{"formula": "Fe4SbAs", "sg": "Imma", "xc": "WC", "net moment [μB/atom]": 1.34}
{"formula": "Ru2TiCN2", "sg": "I4/mmm", "case": "cell parameters taken from Hf2TiCN2", "xc": "DFT-PBEsol", "net moment [μB/atom]": 0.27}
{"formula": "Mn3Pb", "sg": "P4mm", "xc": "DFT (LDA)", "net moment [μB/atom]": 0.00}
{"formula": "CoMo3", "sg": "Immm", "case": "-0.5% uniaxial strain along [001]", "xc": "DFT-PBEsol", "net moment [μB/atom]": 0.30}
{"formula": "VTe2", "sg": "P-6m2", "case": "+2% biaxial strain in the (0001) plane, other dimensions held", "xc": "optB88-vdW+U", "net moment [μB/atom]": 0.52}
{"formula": "CdAg2VS4", "sg": "I-4", "xc": "DFT-HSE06", "net moment [μB/atom]": 0.12}
{"formula": "LaCo2Sn2B", "sg": "P4/mmm", "case": "cell parameters taken from LaCo2Ga2B", "xc": "DFT-HSE06", "net moment [μB/atom]": 0.36}
{"formula": "PtNi5", "sg": "P-6m2", "case": "ε_biax = -0.75% in the (0001) plane", "xc": "DFT-r2SCAN", "net moment [μB/atom]": 0.68}
{"formula": "YMn2GeSi", "sg": "I4mm", "xc": "SCAN+rVV10", "net moment [μB/atom]": 0.86}
{"formula": "MoTeS4", "sg": "P2/m", "xc": "OFR2", "net moment [μB/atom]": 0.33}
{"formula": "Ir4Co", "sg": "R-3m", "xc": "DFT-PBEsol", "net moment [μB/atom]": 0.32}
{"formula": "rutile VO2", "sg": "P42/mnm", "case": "-0.75% biaxial strain in the (110) plane", "xc": "DFT-PBEsol", "net moment [μB/atom]": 0.32}